| Formula | Space group | System | Theory | Remark | Defect formation energy E^f for a mid-gap Fermi level [eV] | Energetically most favorable charge state, Fermi level halfway between VBM and CBM [e] |
|---|---|---|---|---|---|---|
| rhombohedral Sb2Te3 | R-3m | Si on Sb's site, with the pure elements as reservoirs | r2SCAN+rVV10 with HSE06 band edges | an unsure finite-size correction; not checked against measurements | 0.61 | -1 |